Simulation summary

Crystal	Case	Functional	Remark	log10 of the back-reaction rate constant in s⁻¹ at 250 °C	log10 γ (γ = reaction probability per collision) at 250 °C
bare TiN(100)	reaction RuO4 → RuO3* + O* at a full inhibitor layer of diethyl sulfide (bound by Et2S → C2H5S* + C2H5*; 2.2 per nm²), 1.78 nm² cell, gas at 10 Pa	transition-state theory on optB88-vdW//r2SCAN+rVV10	not checked against measurements; an unconfirmed saddle; other bonds change too; with estimated vibrations	5.8	0.0